First-principles data

Formula & Space group & System & Theory & Remark & Result \\
\hline
SrSb2 & P21/m & La substituting for Sr, 1 in 8 & DFT (PBEsol) & - & lattice constant a 4.761 Å; lattice constant b 4.347 Å; lattice constant c 8.899 Å; mean distance from the doped site to its 10 nearest neighbours 3.378 Å; change in volume per atom -1.768 % \\
Hf2ZrN & Cmmm & (100) surface, 9.6 Å film & N12 & doubtful: it includes the strain energy of another functional's geometry & surface energy 2.00 J/m2 \\
TiHf$_{2}$Se$_{3}$Te$_{3}$ & P3m1, #156 & neutral vacancy on the Se sublattice (V$_\text{Se}$) (site 3 of 3), 36-atom cell, from the pure elements & r²SCAN+D3(BJ) & - & formation energy 4.35 eV \\
BPSe$_{4}$ & I$\bar{4}$, #82 & neutral interstitial H (H$_\text{i}$), 30-atom cell, from the pure elements & PBEsol+D3(BJ) & doubtful: it includes the strain energy of another functional's geometry & formation energy 0.77 eV \\
TiNb2Si6 & C222 & (001) surface, 19.7 Å film & r²SCAN+SOC & - & work function 3.99 eV \\
ZnAu$_{4}$Mg$_{3}$ & P4/mmm, #123 & (110) face, 11.5 Å film & r2SCAN meta-GGA & - & surface energy 0.90 J/m2 \\
Ta3Mn & P4/mmm & V substituting for Ta (13-fold site), 1 in 24 & HSE06 hybrid DFT & doubtful: it includes the strain energy of another functional's geometry & substitution energy 0.42 eV \\
Bi$_{2}$PtSr$_{6}$ & P$\bar{6}$2m, #189 & neutral vacancy on the Sr sublattice (V$_\text{Sr}$) (11-fold site), 27-atom cell, from the pure elements & r2SCAN meta-GGA & - & formation energy 0.99 eV \\
Hf$_{2}$VSe$_{2}$S$_{4}$ & C2/m, #12 & - & HSE06 hybrid DFT & doubtful & theoretical band gap 0.20 eV \\
SnGeTe$_{2}$ & C2, #5 & Bi at the Sn position (Bi$_\text{Sn}$) (site 2 of 3), 1 in 9 & DFT (PBEsol) & doubtful & substitution energy 0.56 eV \\
Rh$_{2}$MnTi & P4/mmm, #123 & (110) face, 8.7 Å film & r2SCAN meta-GGA & doubtful: it includes the strain energy of another functional's geometry & surface energy 2.09 J/m2 \\
Ni3AgSn2Bi & Cm & (010) surface, 10.4 Å film & HSE06 hybrid DFT & - & work function 4.46 eV \\
BeSr$_{3}$N$_{2}$O & P4/mmm, #123 & Ga at the Be position (Ga$_\text{Be}$), 1 in 4 & r2SCAN meta-GGA & - & net spin moment of the cell 0.926 μB; largest spin moment on one atom 0.029 μB \\
CoRhMgSi & F$\bar{4}$3m, #216 & (110) face, 8.2 Å film & r²SCAN+rVV10 & - & work function 4.44 eV \\
beta-aluminum titanate & Cmcm, #63 & Zr at the Ti position (Zr$_\text{Ti}$), 1 in 6 & DFT (PBEsol) & - & theoretical widest gap near the Fermi level 3.078 eV; theoretical gap between filled and empty levels 3.078 eV \\
K$_{2}$Te$_{3}$ (potassium tritelluride) & Pnma, #62 & - & r²SCAN+rVV10 & - & theoretical widest gap near the Fermi level 0.872 eV; theoretical gap between filled and empty levels 0.872 eV \\
HfZrNb2N4 & P-6m2 & B substituting for N (next to 3 Nb and 3 Zr), 1 in 16 & r²SCAN+SOC & doubtful: it includes the strain energy of another functional's geometry & substitution energy 2.22 eV \\
Al$_{5}$RhY & P4/mmm, #123 & - & HSE06 hybrid DFT & - & elastic constant C33 208.7 GPa; elastic constant C44 72.60 GPa; Poisson's ratio (Hill average) 0.217 \\
Mg$_{4}$As$_{3}$P$_{5}$ & P1, #1 & - & TASK & - & hole mass (harmonic mean over directions) 1.083 m_e \\
CuPd$_{2}$Ta & P4/mmm, #123 & - & MACE-MPA-0 (machine-learned potential) & - & formation energy -0.27 eV/atom \\
Li2Ba2ZrS5 & C2/m & (010) surface, 4.0 Å film & DFT (PBEsol) & - & theoretical band gap 2.45 eV \\
VZrHfTeSe$_{5}$ & P1, #1 & - & r²SCAN+D3(BJ) & - & volume 24.7 Å³/atom \\
PdNbTa & P4/nmm, #129 & (100) face, 8.2 Å film & HSEsol+SOC & - & work function 3.92 eV \\
cubic Laves phase Cr$_{2}$Ti & - & vanadium at the Cr position, 1 in 16 & r2SCAN meta-GGA & - & lattice constant a 6.838 Å; mean distance from the doped site to its 6 nearest neighbours 2.444 Å; change in volume per atom 0.661 % \\